1. Au2Cu8Si, (100) film, about 13 Å thick (on the ordered crystal's own axes): GAM work function 4.44 eV
2. In2RbCsBr4 (space group C2, no. 5): r2SCAN mean distance from Cs to its 6 nearest neighbours 3.557 Å, mean distance from Rb to its 6 nearest neighbours 3.519 Å
3. RuLaMgBaO6 (space group I-4, no. 82), cesium substituting for barium (Cs_Ba), 1 out of 4: r²SCAN+rVV10 (remark: not the ground state) substitution energy 5.46 eV
4. Al4Ga4N5As3 (space group Cm, no. 8), neutral aluminum monovacancy (V_Al) (next to 4 N), 32 atoms per supercell, pure elements as reference: HSE06 (remark: doubtful: it includes the strain energy of another functional's geometry) formation energy 0.90 eV